According to r²SCAN, Nb2Mn3Ir in C2, no. 5 has a states at the Fermi level of 0.91 per eV per atom. At the r²SCAN level, Ag3Ga2AlSe6 in I-4 shows a hole polaron mass of 0.57 m_e. At the r²SCAN level, MnIr3 in Pm-3m, no. 221 shows a field gradient Vzz (Ir) of -6.01 ×10²¹ V/m² and a field gradient's asymmetry (Ir) of 0.00. At the MS2 level, TiNiSb in F-43m, no. 216 shows a spin moment of Ti of 0.00 μB. At the r2SCAN+U+rVV10 level, Tl2Fe2Cl7 in Cm, no. 8 shows a sizes of spin moments (with spin-orbit coupling, Cl) of 0.10 μB. According to r²SCAN, RbCuUS3 in Cmcm has an electrons per atom (filled shells, Rb 4p) of 6.0, a band centre from the Fermi level (filled shells, Rb 4p) of -11.76 eV, an electrons per atom (filled shells, Cu 3d) of 9.7, a band centre from the Fermi level (filled shells, Cu 3d) of -2.81 eV, an electrons per atom (filled shells, U 6d) of 2.5 and an electrons per atom (filled shells, U 5f) of 2.9. According to HSE06 + spin-orbit coupling, holes in Bi2Sn4Se7 in C2/m has a Seebeck coefficient at 600 K (doping 1e+20 per cm³) of 2 μV/K. At the HSE06 + spin-orbit coupling level, holes in TiFeCoAl in F-43m shows a highest power factor over relaxation time (300 K) of 10 ×10¹⁰ W/(m K² s), a highest power factor over relaxation time (600 K) of 30 ×10¹⁰ W/(m K² s) and a highest power factor over relaxation time (900 K) of 62 ×10¹⁰ W/(m K² s).